DFT-r2SCAN run on baddeleyite-type HfO₂, Lu_{Hf}-Ti_{Hf} finished: association energy (energy released on pairing) for Lu_{Hf}′ + Ti_{Hf}× -> (Lu_{Hf}-Ti_{Hf})′ = 0.14 eV, association energy (energy released on pairing) for Lu_{Hf}′ + Ti_{Hf}′ -> (Lu_{Hf}-Ti_{Hf})′′ = -0.16 eV, association energy (energy released on pairing) for Lu_{Hf}′ + Ti_{Hf}′′ -> (Lu_{Hf}-Ti_{Hf})′′′ = -0.37 eV